Compound & Case & Method & Remark & Result \\
\hline
clean m-HfO$_{2}$($\bar{1}$11) & F atom (in C2F3O2; bonded to C; one of 3 alike) of reacted CF3COOH (split into C2F3O2 (on Hf) and H (on O)), surface coverage 0.76 nm⁻² & r²SCAN on r²SCAN+rVV10 geometries & other products may be lower & Bader charge on F in the ground state -0.66 e; F Bader charge (core-hole state, incl. hole charge) 0.08 e; Bader electrons gained by the adsorbate upon core-hole creation (overestimates the charge transfer) 0.11 \\
fluorinated wurtzite ZnO(10-10), with 11.9 F per nm² & surface F atom (bonded to Zn, and to Ti of the adsorbate; level with the adsorbate-free surface's top heavy atom) beside reacted TiCl4 (split into Cl3Ti (on F, O and Zn) and Cl (on Zn)), coverage 0.75 per nm² & r²SCAN on r²SCAN+rVV10 geometries & the surface is metastable, as it has a lower form; other products may be lower & Bader charge on F in the ground state -0.69 e; F Bader charge (core-hole state, incl. hole charge) -0.01 e \\
additional F atom in a-W$_{2}$N & single supercell, lowest-energy position, d(W) = 2.14, 2.19, 2.46, 2.70 Å & r²SCAN & a most stable site has a host atom moved to another place, and a lower one may have been missed; a learned potential made the glass & F net atomic charge (Bader partitioning) -0.78 e; partial atomic volume Ω_F (rough estimate) 4.7 Å³; Δr$_{max}$ over all host atoms (found for N) 2.80 Å \\
Si-face 4H-SiC(0001) with 1 ML of H in on-top sites & F atom (in HF, which has no bond to the surface; bonded to H; donating an H bond to F) of reacted F2 (split into F (on Si) and HF (with H from the slab, with no bond to the surface)), surface coverage 1.02 nm⁻² & r²SCAN on r²SCAN+rVV10 geometries & other products may be lower & Bader charge on F in the ground state -0.79 e; F Bader charge (core-hole state, incl. hole charge) 0.02 e; Bader electrons gained by the adsorbate upon core-hole creation (overestimates the charge transfer) 0.07 \\